Crystal & Space group & System & Method & V/N [Å3/atom] \\
\hline
rhombohedral GaBP$_{2}$ & R3m, no. 160 & under biaxial strain of +2% in the (0001) plane & PET-OMAD-S (machine-learned potential) & 16.0 \\